DFT results

Within HSEsol, Ag5CdBeAl5Te12 (C2) is found to have a density of 5.49 g/cm³ and an energy above competing phases of 22 meV/atom.
Cs2HgSnS4 (P-1) was studied in r²SCAN+rVV10, where its density equals 4.44 g/cm³, its energy above competing phases equals 61 meV/atom and its cohesive energy equals 3.13 eV/atom.
Within r²SCAN+rVV10, ErBiS3 (Pnma) is found to have a density of 6.44 g/cm³ and an energy above competing phases of 28 meV/atom.
Cu2InBS4 (I-4) was studied in r²SCAN+rVV10, where its density equals 4.58 g/cm³, its energy above competing phases equals 26 meV/atom and its cohesive energy equals 4.21 eV/atom.
Within r²SCAN+rVV10, LiNb2S4 (R-3m) is found to have a density of 4.36 g/cm³, an energy above competing phases of 28 meV/atom, a cohesive energy of 5.32 eV/atom and a states at Fermi level of 0.39 per eV per atom.
PrIrGe (P4/nmm) was studied in DFT-r2SCAN, where its density equals 10.46 g/cm³ and its states at Fermi level equals 0.38 per eV per atom.
Within DFT-r2SCAN, CuCdGaS3 (I-42d) is found to have a density of 4.58 g/cm³, an energy above competing phases of 24 meV/atom and a cohesive energy of 3.50 eV/atom.
ErPt (Pnma) was studied in DFT-r2SCAN, where its density equals 14.20 g/cm³, its energy above competing phases equals -92 meV/atom and its states at Fermi level equals 0.52 per eV per atom.
Within DFT-r2SCAN, Ta4CN3 (P-6m2) is found to have a density of 14.78 g/cm³, an energy above competing phases of 102 meV/atom, a cohesive energy of 7.81 eV/atom and a states at Fermi level of 0.44 per eV per atom.
Na2TcN (Immm) was studied in DFT-r2SCAN, where its density equals 3.56 g/cm³, its energy above competing phases equals 393 meV/atom, its cohesive energy equals 3.13 eV/atom and its states at Fermi level equals 0.36 per eV per atom.
Within DFT-r2SCAN, NaTaN2 (P2/c) is found to have a density of 8.06 g/cm³ and a cohesive energy of 5.77 eV/atom.
Within DFT-r2SCAN, Al4Nb3O14 (P-1) is found to have a density of 4.82 g/cm³, an energy above competing phases of 73 meV/atom and a cohesive energy of 6.47 eV/atom.
Ca3Cd2As2Se2 (R-3m) was studied in DFT-r2SCAN, where its density equals 4.78 g/cm³, its energy above competing phases equals 12 meV/atom and its cohesive energy equals 3.57 eV/atom.
Ti2NbN4 (Cmmm) was studied in DFT-PBEsol, where its density equals 5.43 g/cm³, its energy above competing phases equals 201 meV/atom and its states at Fermi level equals 0.22 per eV per atom.
Within r²SCAN+rVV10, Mg7Zn2As2Te6 (P-3m1) is found to have a density of 4.99 g/cm³, an energy above competing phases of 21 meV/atom and a cohesive energy of 3.02 eV/atom.
Within DFT-r2SCAN, half-Heusler MgCuSb is found to have a density of 5.89 g/cm³, an energy above competing phases of -52 meV/atom, a cohesive energy of 3.05 eV/atom and a states at Fermi level of 0.11 per eV per atom.
Th2Ru2In (Cmmm) was studied in DFT-PBEsol, where its density equals 11.32 g/cm³, its energy above competing phases equals 13 meV/atom and its states at Fermi level equals 0.94 per eV per atom.
Within DFT-r2SCAN, Sm2ZnNiO6 (P21/c) is found to have a density of 7.77 g/cm³ and an energy above competing phases of -23 meV/atom.
CoMnTe2 (P-3m1) was studied in DFT-r2SCAN, where its density equals 7.15 g/cm³, its energy above competing phases equals 107 meV/atom, its cohesive energy equals 3.38 eV/atom and its states at Fermi level equals 0.27 per eV per atom.
Within DFT-r2SCAN, Li3YN2 (Ia-3) is found to have a density of 3.21 g/cm³, an energy above competing phases of 10 meV/atom and a cohesive energy of 4.01 eV/atom.
Hf8C3N4 (C2/m) was studied in DFT-r2SCAN, where its density equals 13.22 g/cm³, its energy above competing phases equals 23 meV/atom, its cohesive energy equals 7.75 eV/atom and its states at Fermi level equals 0.18 per eV per atom.
Within DFT-r2SCAN, Ti2TaW2C5 (R-3m) is found to have a density of 10.99 g/cm³, a cohesive energy of 7.57 eV/atom and a states at Fermi level of 0.244 per eV per atom.
Hf3Al3C5 (P63/mmc) was studied in DFT-r2SCAN, where its density equals 8.61 g/cm³, its energy above competing phases equals -4 meV/atom, its cohesive energy equals 6.92 eV/atom and its states at Fermi level equals 0.07 per eV per atom.
SrHg2In (Cmcm) was studied in r²SCAN+rVV10, where its density equals 9.40 g/cm³, its energy above competing phases equals 50 meV/atom, its cohesive energy equals 1.96 eV/atom and its states at Fermi level equals 0.48 per eV per atom.
DyO(NO3) (Aem2) was studied in rev-vdW-DF2, where its density equals 5.36 g/cm³ and its energy above competing phases equals 9 meV/atom.
Within OFR2, CoNi2 (P-3m1) is found to have a density of 9.36 g/cm³ and a states at Fermi level of 1.09 per eV per atom.
Hf3Zr6N (Cmc21) was studied in DFT-r2SCAN, where its density equals 8.60 g/cm³, its energy above competing phases equals 24 meV/atom, its cohesive energy equals 6.21 eV/atom and its states at Fermi level equals 0.67 per eV per atom.
Bi2Si3O9 (P63/m) was studied in DFT-r2SCAN, where its density equals 5.56 g/cm³, its energy above competing phases equals 3 meV/atom and its cohesive energy equals 5.60 eV/atom.
Within r²SCAN+rVV10, LiRhCdSn (F-43m) is found to have a density of 8.59 g/cm³, an energy above competing phases of 1 meV/atom, a cohesive energy of 3.48 eV/atom and a states at Fermi level of 0.36 per eV per atom.
NiVO4 (P-1) was studied in r²SCAN+U, where its density equals 5.02 g/cm³ and its energy above competing phases equals 138 meV/atom.
Within DFT-PBEsol, potassium niobate (KNbO3) (P21/c) is found to have a density of 3.76 g/cm³ and an energy above competing phases of 34 meV/atom. Experimentally, KNbO3 (Amm2) has a density of 4.59 g/cm³ (298 K).
Within DFT-r2SCAN, ordered W0.75Mo0.25 (Fm-3m) is found to have a density of 16.99 g/cm³, an energy above competing phases of 2 meV/atom, a cohesive energy of 7.39 eV/atom and a states at Fermi level of 0.45 per eV per atom.